Simulation summary

[AM05] In6AlSb7 [Imm2, orthorhombic], V_In^{0} (site 3 of 3), 28-atom cell, from the pure elements (remark: doubtful: it includes the strain energy of another functional's geometry): formation enthalpy = 2.4 eV
[GGA-PBEsol] D03 Ta3W [Fm-3m], (110) surface, 6.9 Å film: surface energy per unit area = 2.9 J/m^2
[r²SCAN] Ba2IrO6 [P63mc, hexagonal], Pt_Ir, 1 in 4: cell length a = 5.727 angstrom, lattice parameter c = 9.299 angstrom, mean dopant–neighbour distance over the 6 closest atoms = 1.913 angstrom, volume change per atom = 0.180 %
[GGA-PBEsol] Ba2TiMnSe6, (10-10) film, about 12 Å thick, with Te for the outermost Se: work function φ = 4.1 eV
[r²SCAN] Sb3AsS6, Te substituting for S (site 4 of 6) in a sheet, 1 in 18 (remark: doubtful: it relaxed to a cell whose proportions differ from the given one's by over 8%): VBM depth below vacuum = 5.8 eV
[GGA-PBEsol] MnFe3PtPd, slab model of the (110) surface, about 8 Å thick (on the ordered crystal's own axes) (remark: doubtful): cell length a = 4.512 angstrom, lattice parameter b = 7.799 angstrom, average nearest-neighbor distance ⟨d_NN⟩ = 2.500 angstrom, thickness between the outermost atoms = 6.579 angstrom
[HSE] scandium oxide fluoride (ScOF) [P41212, tetragonal]: computed largest gap near E_F = 6.181 eV, computed E_LUMO − E_HOMO = 6.181 eV
[r²SCAN] K3Cu2O4 [Cmcm, orthorhombic], H_i^{0}, 36-atom cell: total spin moment per cell = 3 μ_B, maximum local spin moment = 0.567 μ_B